Simulation summary

DFT (LDA) predicts that MoV2TaO6 (R3) has an average DOS within approximately ±0.2 eV of the Fermi level of 0.538 states/eV per atom, an electron spin polarization in an energy window around EF of 71.85 % and a largest single-site spin moment (m_max) of 1.460 μ_B.
hybrid DFT (HSE06) predicts that Ni6GaZr (P4/mmm) has an average DOS within approximately ±0.2 eV of the Fermi level of 0.392 states/eV per atom, a polycrystalline shear modulus in the Voigt-Reuss-Hill approximation of 78.50 GPa, a modulus of elasticity (Hill average) of 206.8 GPa, an elastic stiffness constant C11 of 310.1 GPa, an elastic stiffness constant C12 of 97.15 GPa and an elastic stiffness constant C13 of 153.4 GPa.
DFT (r2SCAN) gives MoTi2ZrN4 (R3m) (biaxial ε∥ = -1%, (0001) plane) (remark: doubtful: the average over energy may be far from the value at the Fermi level itself, and can even change the other way) an average DOS within approximately ±0.2 eV of the Fermi level of 0.432 states/eV per atom.
DFT-PBEsol gives AgAu8 (I4/mmm) (under uniaxial strain of -0.5% in the [110] direction) an average DOS within approximately ±0.2 eV of the Fermi level of 0.255 states/eV per atom.
MS-B86bl gives A15 AuV3 an average DOS within approximately ±0.2 eV of the Fermi level of 1.614 states/eV per atom.
DFT-PBEsol predicts that YCoF6 (R-3) (remark: doubtful: the average over energy may be far from the value at the Fermi level itself, and can even change the other way) has an average DOS within approximately ±0.2 eV of the Fermi level of 0.887 states/eV per atom.
DFT-PBEsol predicts that In3Fe2 (P-3m1) (biaxial ε∥ = -1%, (0001) plane) has an average DOS within approximately ±0.2 eV of the Fermi level of 0.539 states/eV per atom, an electron spin polarization in an energy window around EF of -48.17 %, a largest single-site spin moment (m_max) of 2.228 μ_B, an elastic strain energy of 3.080 meV per atom and an average in-plane stress (tensile positive) of -2.346 GPa.
DFT (r2SCAN) predicts that CoRuMo (P63/mmc) (in the TaRuCo lattice) (remark: doubtful: the average over energy may be far from the value at the Fermi level itself, and can even change the other way) has an average DOS within approximately ±0.2 eV of the Fermi level of 0.633 states/eV per atom.